DFT results

BaCaCdP2 (space group Cmc21)
functional: PET-OMat-S (machine-learned potential)
bulk modulus: 44 GPa

Pb2SnHf3O9 (space group Cmmm)
functional: r2SCAN meta-GGA
volume: 13.9 Å³ per atom